* hexagonal Be4NiZr in P-6m2: DFT (r2SCAN) ρph(300 K) along the best-conducting direction (r2SCAN) 13.13 μΩ·cm, r2SCAN electrical resistivity anisotropy ratio (max/min) 2.7, phonon-limited resistivity at 77 K from the Ziman formula (r2SCAN) 2.35 μΩ·cm, temperature coefficient of the phonon-limited resistivity at room temperature in r2SCAN 0.427 % per K, r2SCAN Drude scattering time τ at room temperature 11.2 fs, r2SCAN plasma frequency 4.39 eV